Calculated properties

WC predicts that hexagonal CoLaZn (No. 187) has a ΔE_f of -0.1 eV per atom.
HSE06 predicts that tetragonal AlKO4Si (No. 82) has a ΔE_f of -2.9 eV per atom. In experiments on AlKO4Si (kaliophilite), the formation enthalpy is -2124.7 kJ/mol (298.15 K).
r²SCAN+rVV10 predicts that trigonal CdO6PbTe (No. 149) has a ΔE_f of -1.2 eV per atom.
rVV10 gives trigonal BiS3Si (No. 162) a ΔE_f of -0.6 eV per atom.
r²SCAN gives rhombohedral CGe3Si3Ta (No. 160) a ΔE_f of 0.2 eV per atom.
LDA predicts that tetragonal GeIn4Sb2Se (No. 121) has a ΔE_f of -0.1 eV per atom.
LDA gives MgCd2Zn2Te5 (R3m) a ΔE_f of -0.5 eV per atom.
r²SCAN predicts that Al3Ga5P3As4Sb (Pm) has a ΔE_f of -0.5 eV per atom.
LDA predicts that tetragonal As4CdLi4Mg2Zn (No. 121) has a ΔE_f of -0.6 eV per atom.
PBEsol predicts that tetragonal Ag2CaCd2 (No. 139) has a ΔE_f of -0.1 eV per atom.
LDA predicts that cubic double perovskite AlO6Sr2Ta has a ΔE_f of -3.6 eV per atom.
r²SCAN predicts that Ca2Zn5O7 (R3m) has a ΔE_f of -1.9 eV per atom.
optPBE-vdW gives trigonal Bi2Cl2STe (No. 156) a ΔE_f of -0.7 eV per atom.
WC gives hexagonal B2Ba3Hf3O12 (No. 189) (remark: doubtful: it includes the strain energy of another functional's geometry) a ΔE_f of -3.2 eV per atom.
PBEsol predicts that HfZrGe2Sb2 (Imma) has a ΔE_f of -0.6 eV per atom.
LDA gives monoclinic BaP3 (No. 14) (remark: doubtful: it includes the strain energy of another functional's geometry) a ΔE_f of -0.7 eV per atom.